{"compound": "ZnMnF4", "space_group": "P2_1/c", "system": "ion: F, by: vacancy, directions: 1", "method": "r2SCAN+U (on a learned potential's structures, which DFT didn't relax again where its forces were small, with any size correction from that potential's own relaxations)", "remark": "here with no correction for the supercell's size", "migration energy for vacancy-mediated F diffusion along the most favorable pathway [eV]": 0.20}